Simulation summary

When the (100) surface of BaInP (space group Pnma) (11.4 Å film) is calculated with HSE06, the calculated band gap is 0.0 eV. When the (10-10) surface plane of trigonal Bi5GePt3 (space group P31m) (5.7 Å film) is calculated with HSE06, the calculated band gap is 0.0 eV. We ran HSE06 on YMnGe (space group P4/nmm) and found that its calculated band gap is 0.0 eV. We ran r2SCAN on orthorhombic F7RbTl2 (space group Cmmm) and found that its calculated band gap is 2.7 eV. When hexagonal C2SSeTi4 (space group P-6m2) is calculated with HSE06, the calculated band gap is 0.0 eV. When tetragonal GaGeV4 (space group P4/mmm) is calculated with HISS, the calculated band gap is 0.0 eV. We ran GAM on the (101) surface plane of tetragonal TiZnZr4 (space group P4/mmm) (6.0 Å film) and found that its calculated band gap is 0.0 eV. We ran HISS on the (110) surface of PdNi2Al3 (space group P4/mmm) (8.2 Å film) and found that its calculated band gap is 0.0 eV. We ran r2SCAN on MnP-type AsMo and found that its calculated band gap is 0.0 eV. When a two-dimensional crystal of orthorhombic ClOSc (space group Pmmn) (3 layers) is calculated with HISS, the calculated band gap is 6.9 eV. When the (100) surface plane of tetragonal Ag2MgS4Si (space group I-42m) (8.2 Å film) is calculated with HSEsol, the calculated band gap is 1.6 eV. We ran HSE06 on the (010) surface plane of orthorhombic Mo2NbTa (space group Cmm2) (11.4 Å film) and found that its calculated band gap is 0.0 eV. We ran HSE06 on hexagonal Se2TeZn3 (space group P63mc) and found that its calculated band gap is 1.6 eV. We ran HSE06 on Au3Bi5Sb (space group P31m) and found that its calculated band gap is 0.0 eV. When the (0001) surface plane of rhombohedral MoTa4 (space group R-3m) (4.7 Å film) is calculated with r2SCAN, the calculated band gap is 0.0 eV. We ran HSE06 on orthorhombic Ga3GeMn8 (space group Amm2) and found that its calculated band gap is 0.0 eV. When cubic CuMoNbTi (space group F-43m) is calculated with AM05, the calculated band gap is 0.0 eV. When the (010) surface of AgCu5 (space group Amm2) (3.9 Å film) is calculated with HSE06, the calculated band gap is 0.0 eV. When orthorhombic Al4CuNi4Pt (space group Amm2) is calculated with HSE06, the calculated band gap is 0.0 eV. When the (100) surface plane of tetragonal Ga2LaPd2 (space group P4/nmm) (4.4 Å film) is calculated with OFR2, the calculated band gap is 0.0 eV. When the (110) surface plane of monoclinic Ge2STe (space group P21/m) (6.6 Å film) is calculated with r2SCAN, the calculated band gap is 1.3 eV. We ran rVV10 on orthorhombic MgO3Sn2 (space group Pmm2) and found that its calculated band gap is 1.0 eV. When monoclinic Mg2S5Zn3 (space group C2) is calculated with HSE06, the calculated band gap is 3.8 eV. We ran PBEsol on La3Pt3P2 (space group Cmcm) and found that its calculated band gap is 0.0 eV. When trigonal AgCs2I6La (space group P-3m1) is calculated with r2SCAN, the calculated band gap is 2.8 eV. We ran HISS on the (110) surface plane of tetragonal CN3Nb2Ti2 (space group P4/mmm) (8.6 Å film) and found that its calculated band gap is 0.0 eV. When orthorhombic AuNiSb10Sn8 (space group Cmmm) is calculated with HSE03, the calculated band gap is 0.0 eV. We ran HSE06 on a thin (100)-oriented layer of Au4BaSr (about 7 Å thick ({11-20} on the underlying hexagonal axes), with Ni for the outermost Au) and found that its calculated band gap is 0.0 eV. We ran HSE06 on the (001) surface plane of orthorhombic B2GdRu2 (space group Fddd) (4.9 Å film) and found that its calculated band gap is 0.0 eV. We ran HSE06 on the (11-20) surface plane of hexagonal C2NbSc (space group P63/mmc) (8.0 Å film) and found that its calculated band gap is 0.0 eV. When K2ICl (space group P4/mmm) is calculated with PBE0, the calculated band gap is 6.1 eV. When orthorhombic Al2CuPSe2 (space group F222) is calculated with HSE06, the calculated band gap is 2.1 eV.